Simulation summary

VGe2 [Fddd, #70]
functional: DFT-HSE06
electronic density of states near the Fermi level (within about 0.2 eV): 0.355 states/eV per atom

Y3Zn2Ga [P-3m1, #164]
functional: DFT-r2SCAN
c-axis resistivity scaling figure of merit (ρ_0λ): 16.91 10⁻¹⁶ Ω m²

In2Ga2N3Sb [R3m], at 8 GPa
functional: DFT (LDA)
electronic density of states near the Fermi level (within about 0.2 eV): 0.185 states/eV per atom

Ca2PbSnO6 [P21/c]
functional: DFT-r2SCAN
highest Gamma-point phonon wavenumber of the calculated cell: 663.6 cm^-1

Mn3CoSn8 [P422, #89]
functional: DFT-HSE06
electronic density of states near the Fermi level (within about 0.4 eV): 0.381 states/eV per atom
spin polarization P close to the Fermi level: -6.45 %
largest on-site spin moment: 4.368 μB

CaYIrRh3 [R3m, #160], +1.2% shear deformation between [0001] and [1-100]
functional: DFT-r2SCAN
electronic density of states near the Fermi level (within about 0.2 eV): 0.789 states/eV per atom
strain energy E_s: 0.452 meV per atom
shear stress: 0.668 GPa

SnGe3O8 [Cmmm, #65]
functional: DFT-r2SCAN
lattice constant a: 6.319 angstrom
unit-cell parameter b: 6.412 angstrom
c-axis lattice parameter: 5.936 angstrom
ρ: 6.416 g/cm3
nearest-neighbor distance averaged over all atoms: 1.905 angstrom

Li2RaGeSe4 [I-42m], +0.8% biaxial strain in the (001) plane
functional: DFT-r2SCAN
calculated E_g: 1.88 eV

hcp Ru [P63/mmc, #194], under uniaxial strain of -2% in the [1-100] direction
functional: DFT-r2SCAN
lattice constant a: 2.665 angstrom
c-axis lattice parameter: 4.286 angstrom
ρ: 12.58 g/cm3
nearest-neighbor distance averaged over all atoms: 2.638 angstrom
distance from ruthenium to the closest atom in its first coordination shell: 2.638 angstrom
maximum distance from Ru to its first-shell neighbors: 2.716 angstrom
measured: unstrained Ru (hcp, P63/mmc): a = 2.706, c = 4.282 Å (293 K), density = 12.3 g/cm³ (293 K)

RbAgS [P63/mmc, #194]
functional: PET-OMAD-S (machine-learned potential)
volume: 26.0 Å³ per atom

Pt2Au [I4/mmm, #139]
functional: DFT-HSE06
volume: 15.9 Å³ per atom

MgHfF6 [C2/m], on the lattice of MgTiF6
functional: DFT-r2SCAN
nearest-neighbor distance averaged over all atoms: 1.951 angstrom
average Hf-site bond length (6 nearest neighbors): 1.990 angstrom